First-principles data

We ran rVV10 on SnIn2S2Te2 (R3m) and found that its lowest optical phonon frequency at Γ (imaginary shown as negative) is -27.69 1/cm. When ordered VTe0.5Se1.5 (P-3m1) is calculated with r2SCAN+D3(BJ), the formation energy is -0.72 eV/atom. When NaLi5TePo2 (Imm2) is calculated with optB88-vdW (remark: doubtful: the cell isn't fully relaxed), the formation energy is -0.96 eV/atom. When 1T-tantalum disulphide (P-3m1) (+2.4% isotropic strain within the (0001) plane) is calculated with DFT (r2SCAN), the electronic density of states near the Fermi level (within about 0.2 eV) is 0.624 states/eV per atom and the ⟨v_F⟩ is 4.536 10⁵ m/s. When TiRh4Zn2Al (P4/mmm) is calculated with PET-OMat-S (machine-learned potential), the volume is 13.9 Å³ per atom. When Sn2C3Si3 (R3m) is calculated with DFT (r2SCAN) (remark: without LO-TO splitting), the ω_max(Γ) is 875 1/cm. When chalcopyrite zinc tin nitride (I-42d) is calculated with B1WC, the calculated lowest direct band-gap energy E_dir is 1.066 eV. We ran DFT-PBEsol on BaMgZrSe4 (P4/nbm) (remark: without LO-TO splitting) and found that its ω_max(Γ) is 333 1/cm. We ran DFT-PBEsol on MgCd2HgSe4 (I-42m) (remark: without LO-TO splitting) and found that its ω_max(Γ) is 279 1/cm. We ran hybrid DFT (HSE06) on LaPd2Sn2 (C2/m) and found that its formation energy is -0.96 eV/atom. We ran MACE-MPA-0 (machine-learned potential) on LuGa3Al2 (P-3m1) and found that its second-order elastic constant C44 is 21.24 GPa, its isotropic Poisson ratio (VRH) is 0.369, its longitudinal wave speed c_L in a polycrystal is 3.794 km/s, its transverse wave speed c_T in a polycrystalline solid is 1.727 km/s and its elastic Debye temperature θ_D is 219.9 K. When Nb3WSn2 (Amm2) is calculated with PET-OMat-S (machine-learned potential), the lowest optical phonon frequency at Γ (imaginary shown as negative) is 90.96 1/cm. We ran r2SCAN+D3(BJ)+SOC on SnPt2Se6 (P-3m1) (+0.5% isotropic strain within the (0001) plane) and found that its volume is 22.9 Å³ per atom. When Cd2HgZnSTe3 (Amm2) is calculated with DFT (r2SCAN) (remark: without LO-TO splitting), the ω_max(Γ) is 238 1/cm. We ran OFR2 on HfTi2B6 (P6/mmm) (on the lattice of HfZr2B6) and found that its electronic density of states near the Fermi level (within about 0.2 eV) is 0.150 states/eV per atom. We ran HSEsol on Nb4Mo (I4/m) and found that its volume is 16.9 Å³ per atom.